First-principles data

HSE06 + Boltzmann transport with a constant mean free path gives ZrIrSn (P-62c) (r2SCAN structure) (remark: not checked against measurements) an orbital contribution to the transverse MR ratio (3-axis avg., B·λ = 100 T·nm) of 1.4 %, an orbital contribution to the transverse MR ratio (3-axis avg., B·λ = 1000 T·nm) of 54 %, an orbital contribution to the longitudinal magnetoresistance at Bλ = 100 T nm, averaged over x, y and z of 0.49 % and an orbital contribution to the longitudinal magnetoresistance at Bλ = 1000 T nm, averaged over x, y and z of 16 %.

r2SCAN with spin–orbit coupling + Boltzmann transport with a constant mean free path gives Heusler MgNi2In (r2SCAN structure) (remark: not checked against measurements) an orbital contribution to the transverse MR ratio (3-axis avg., B·λ = 100 T·nm) of 1.0 %, an orbital contribution to the transverse MR ratio (3-axis avg., B·λ = 1000 T·nm) of 24 %, an orbital contribution to the longitudinal magnetoresistance at Bλ = 100 T nm, averaged over x, y and z of 0.15 % and an orbital contribution to the longitudinal magnetoresistance at Bλ = 1000 T nm, averaged over x, y and z of 4.3 %.

PBEsol + Boltzmann transport with a constant mean free path predicts that HfPtAl (P-62c) (r2SCAN structure) (remark: not checked against measurements) has an orbital contribution to the transverse MR ratio (3-axis avg., B·λ = 100 T·nm) of 2.0 %, an orbital contribution to the transverse MR ratio (3-axis avg., B·λ = 1000 T·nm) of 62 %, an orbital contribution to the longitudinal magnetoresistance at Bλ = 100 T nm, averaged over x, y and z of 0.88 % and an orbital contribution to the longitudinal magnetoresistance at Bλ = 1000 T nm, averaged over x, y and z of 17 %.

r2SCAN with spin–orbit coupling + Boltzmann transport with a constant mean free path gives Bi2Nb3S6 (P63/mcm) (r2SCAN structure) (remark: not checked against measurements) an orbital contribution to the transverse MR ratio (3-axis avg., B·λ = 100 T·nm) of 4.4 %, an orbital contribution to the transverse MR ratio (3-axis avg., B·λ = 1000 T·nm) of 86 %, an orbital contribution to the longitudinal magnetoresistance at Bλ = 100 T nm, averaged over x, y and z of 0.17 % and an orbital contribution to the longitudinal magnetoresistance at Bλ = 1000 T nm, averaged over x, y and z of 1.9 %.

PBEsol + Boltzmann transport with a constant mean free path predicts that AlB2-type LuB2 (P6/mmm) (r2SCAN structure) (remark: not checked against measurements) has an orbital contribution to the transverse MR ratio (3-axis avg., B·λ = 100 T·nm) of 0.31 %, an orbital contribution to the transverse MR ratio (3-axis avg., B·λ = 1000 T·nm) of 17 %, an orbital contribution to the longitudinal magnetoresistance at Bλ = 100 T nm, averaged over x, y and z of 0.15 % and an orbital contribution to the longitudinal magnetoresistance at Bλ = 1000 T nm, averaged over x, y and z of 8.2 %.

PBEsol + Boltzmann transport with a constant mean free path gives B33 HfPt (r2SCAN structure, axes a < c < b) (remark: not checked against measurements; the lattice has imaginary phonons at 295 K in one or more functionals) an orbital contribution to the transverse MR ratio (3-axis avg., B·λ = 100 T·nm) of 1.4 %, an orbital contribution to the transverse MR ratio (3-axis avg., B·λ = 1000 T·nm) of 38 %, an orbital contribution to the longitudinal magnetoresistance at Bλ = 100 T nm, averaged over x, y and z of 0.68 % and an orbital contribution to the longitudinal magnetoresistance at Bλ = 1000 T nm, averaged over x, y and z of 15 %.

r2SCAN with spin–orbit coupling + Boltzmann transport with a constant mean free path gives HfGeTe (P4/nmm) (r2SCAN structure) (remark: not checked against measurements) an orbital contribution to the transverse MR ratio (3-axis avg., B·λ = 100 T·nm) of 3.6 %, an orbital contribution to the transverse MR ratio (3-axis avg., B·λ = 1000 T·nm) of 99 %, an orbital contribution to the longitudinal magnetoresistance at Bλ = 100 T nm, averaged over x, y and z of 2.8 % and an orbital contribution to the longitudinal magnetoresistance at Bλ = 1000 T nm, averaged over x, y and z of 58 %.

r2SCAN with spin–orbit coupling + Boltzmann transport with a constant mean free path gives CaAuCd (Pnma) (r2SCAN structure, axes b < a < c) (remark: not checked against measurements) an orbital contribution to the transverse MR ratio (3-axis avg., B·λ = 100 T·nm) of 2.8 %, an orbital contribution to the transverse MR ratio (3-axis avg., B·λ = 1000 T·nm) of 57 %, an orbital contribution to the longitudinal magnetoresistance at Bλ = 100 T nm, averaged over x, y and z of 0.81 % and an orbital contribution to the longitudinal magnetoresistance at Bλ = 1000 T nm, averaged over x, y and z of 15 %.